Computed values

DFT (r2SCAN) gives the H interstitial in calcium gadolinium aluminum oxide (space group Cmcm, No. 63) an E$_b$ of one added H atom of -2.46 eV, an excess volume of the cell with one added H atom over the pristine cell of 4.2 Å^3 and a change in the cell's net magnetic moment due to a single hydrogen interstitial of 1 μ_B.